Formula, Space group, Case, Theory, Remark, Result
gaseous HfMe, -, name: methylhafnium, G0W0@ωB97X-D3(BJ)//ωB97X-D3(BJ), not checked against measurements, "BE of occupied level 1 (levels counted from the highest, degeneracies grouped) 6.2 eV; BE of occupied level 2 (levels counted from the highest, degeneracies grouped) 6.4 eV; BE of occupied level 3 (levels counted from the highest, degeneracies grouped) 7.1 eV; BE of occupied level 4 (levels counted from the highest, degeneracies grouped) 10.3 eV; BE of occupied level 5 (levels counted from the highest, degeneracies grouped) 13.8 eV; BE of occupied level 6 (levels counted from the highest, degeneracies grouped) 21.6 eV"
all-amorphous HfO₂-on-In₃GaZn₂O₈ stack, -, "interstitial O (charge 0; 2.8 Å into the amorphous HfO2 from the interface; nearest its centre are O at 0.0 Å, Hf at 2.1 Å and Hf at 2.2 Å) in a stack", PBEsol on HSE06 geometries, atoms' shifts narrowly missed their lab check; one small model of the interface; includes a wider rearrangement of the stack; atoms move off their sites, "defect-induced Hf 4f BE shift in the initial-state approximation (one atom, 2.1 Å from the defect center) -0.08 eV; defect-induced ΔEB(Hf 4f) (initial state, averaged over 2 atoms 2.2 Å from the defect center) -0.08 eV; defect-induced O 1s BE shift in the initial-state approximation (one atom, 2.5 Å from the defect center) -0.12 eV; defect-induced O 1s BE shift in the initial-state approximation (one atom, 2.6 Å from the defect center) 0.01 eV; initial-state O 1s core-level shift (CLS) in binding energy due to the defect for a single atom at 2.7 Å from its centre (lower in value of 2 inequivalent sites there) -0.14 eV; initial-state ΔBE(O 1s) due to the defect (single atom, higher ΔBE of 2 site types 2.7 Å from defect center) 1.99 eV"
an O vacancy with added N near the interface of SiO2 on the polar faces of Al0.25Ga0.75N, -, "1.0 Å into the amorphous SiO2 from interface 1, the metal face, (0001), of Al0.25Ga0.75N against SiO2", r2SCAN, one site in one model; shallow levels aren't counted, "thermodynamically stable charge state for EF at the Al₀.₂₅Ga₀.₇₅N valence band maximum 2 e; q(EF = E_CBM), Al₀.₂₅Ga₀.₇₅N -1 e"
tetragonal strontium titanium oxide, -, "Cd at the Ti position (Cd_Ti), charge -1, spin 1/2, about C1 symmetry, nucleus: O with 1 Ti at 1.79 Å, 1 Cd at 2.15 Å and 4 Sr at 2.62 to 2.99 Å, 4.87 Å from the atom with the most spin", r2SCAN on HSE06 geometries, this charge is never the stable one; some of the distortion may be the host's own, quadrupolar coupling constant χ of oxygen-17 -0.98 MHz; local spin population from Voronoi analysis 0.016 electrons
bare Co(0001), -, "surface Co atom (bonded to 9 Co, and to Cl and W of the adsorbate; 0.1 Å above the adsorbate-free surface's top heavy atom; one of 4 alike) beside reacted WCl6 (split into Cl4W (on Co) and 2 × Cl (on Co)), coverage 1.19 per nm²", r2SCAN ΔSCF on r2SCAN+rVV10 geometries, "its lab check passed, but had no case like this; other products may be lower; about the mean of a spin-split line", EB(Co 2p3/2) − EB(substrate Co 2p3/2) -0.19 eV; Co 2p3/2 initial-state shift vs. the substrate line -0.14 eV; final-state contribution to the Co 2p3/2 core-level shift relative to the substrate peak -0.05 eV
diamond (carbon), -, "Al substitutional paired with a C self-interstitial (Al_C–Cᵢ), charge -2, spin 1/2, about Cs symmetry, nucleus: C with 4 C at 1.43 to 1.60 Å, 2.25 Å from the atom with the most spin, mean of 2 alike", r2SCAN on HSE06 geometries, -, local spin population from Voronoi analysis 0.028 electrons
amorphous SiO2 with 4.1 OH per nm², -, "band of the antisymmetric C-H stretch of CH3 bonded to N (mixed with the symmetric C-H stretch of CH3 bonded to C; antisymmetric C-H stretch of CH2 bonded to C and N; the lower in wavenumber of 2 such; one mode per cell) at the reacting site after the step (O)2Hf(NEtMe)2* + H2O → (O)2Hf(NEtMe)(OH)* + HNEtMe (earlier: Hf(NEtMe)4 binds at O-H and loses NEtMe as HNEtMe, then the grafted group loses NEtMe as HNEtMe to another O-H), 1.5 nm² cell", r2SCAN+rVV10, "such values missed their lab check in r2SCAN+rVV10; one small patch, and a learned potential made the glass; the product may have lower forms", harmonic vibrational frequency 3016 cm⁻¹; band position with Morse anharmonic correction 2883 cm⁻¹
3C-silicon carbide, "F4̄3m, no. 216", "Co interstitial defect (Coᵢ), charge +1, 2 unpaired electrons", r2SCAN + T-matrix, not checked against measurements; the defect's scattering is probably a little low; a charged defect's resonance can depend on the cell's size; leaves out scattering by the defect's spin or reorientation, "frequency of the lowest phonon-scattering resonance, sharp or broad, determined from scattering phase shifts 4.0 THz"
"Ru(0001), with a quarter layer of O in hcp hollows (2×2)", -, "band of the up-and-down vibration of H bonded to three Ru (one mode per cell) at the reacting site after the step MeOH → OMe* + H* (MeOH dissociates at a bond to H), 1.0 nm² cell", r2SCAN+rVV10, such values missed their lab check in r2SCAN+rVV10; the product may have lower forms, harmonic vibrational frequency 1189 cm⁻¹; harmonic band position after H → D exchange 843 cm⁻¹
"hydroxylated monoclinic HfO2(-111), with 2.3 terminal OH and 2.3 bridging OH per nm²", -, "band of the O-H stretch of OH bonded to Hf and Ru (one mode per cell) at the reacting site after the step O-H* + Ru(EtCp)(dmpd) → O-Ru(EtCp)* + Hdmpd (dmpd = 2,4-dimethylpentadienyl), 1.3 nm² cell", PBEsol, the product may have lower forms, average length of the stretching bonds 0.970 Å
"hydroxylated monoclinic ZrO2(001), with 7.5 bridging OH per nm²", -, "reaction O-Ti(OiPr)3* + H2O → O-Ti(OH)(OiPr)2* + iPrOH (co-reactant's ligand exchange; following O-H* + Ti(OiPr)4 → O-Ti(OiPr)3* + iPrOH; the grafted Ti is bonded to two O and one OH of the surface), 1.07 nm² cell", RPBE//r2SCAN+rVV10, r2SCAN+rVV10 missed its lab check on barriers; a lower path may exist; the barrier may be largely the molecule's release from another site, Ea (from the adsorbed state) 1.51 eV; ΔE‡ relative to separated reactants 1.19 eV; ΔE‡_rev (adsorbed products → TS) 1.05 eV
aqueous cleavage of the Si-N bond of Si(NH₂)₂F-N(SiH₃)₂ (a cluster model of silicon nitride) by the HO₂⁻ anion with its O-O bond intact, -, "3 further explicit waters, etchant at 1 mol/L, associative path", PBE0-D3(BJ)/SMD//B3LYP-D4, "this method missed its lab check; the change with temperature is unreliable; probably overstates the barrier, as another protonated group would leave first; ωB97M-V's Si-N barriers are far below those from measured etch rates", log10(k_Eyring/s⁻¹) per bond at 80 °C with 1 mol/L etchant 1.9
amorphous indium-zinc oxide (1:2 In:Zn), -, "O atom (bonded to 1 In and 4 Zn; to 1 In and 3 Zn without the defect; 2.58 Å from the defect) at interstitial H (charge -1; as H on metal; nearest metals Zn at 1.6 Å, In at 1.8 Å, Zn at 2.4 Å, Zn at 2.9 Å and Zn at 3.1 Å)", r2SCAN, "not checked against measurements; a learned potential made the glass; usually not the lowest form at this charge; without the cell's charged background, about 0.2 eV higher per unit of positive charge; with the core hole its sign may differ", "initial-state ΔBE(O 1s) vs. the O mean in the defect-free film -0.64 eV; O 1s binding energy shift in the initial-state approximation, relative to the same atom without the defect -0.17 eV"
rutile GeO2 (P42/mnm) with F on 2.08% of the O sites (1.5×10²¹ cm⁻³), -, "periodic array of neutral dopants, at the undoped r2SCAN lattice, no spin-orbit coupling", r2SCAN, not checked against measurements, "folding-corrected band slope dE/dk at the Fermi surface relative to the undoped band's 0.99; retained spectral weight (unfolded band, Fermi surface) 97 %; F-projected weight of the band at EF 1.0 %; projected weight of the undoped band on the atom to be replaced, at the Fermi surface 0.9 %"
the reaction CH3N(CH3)CH2CH2NCH3* → CH3N(CH3)CH2CHNCH3* + H* on Al-terminated NiAl(100), -, -, RPBE//rev-vdW-DF2, -, reaction barrier measured from the adsorbed reactant 0.89 eV
H₂ (one molecule) on pristine free-standing single-layer 1H-WS₂, -, -, HSE06-D3(BJ) on r2SCAN+rVV10 geometries, "r2SCAN+rVV10 missed its lab check on the few such cases measured; bonds of the sheet break open; one such state, which may not be the lowest", "ΔE_diss for dissociative adsorption, negative if exothermic from the free gas 2.89 eV"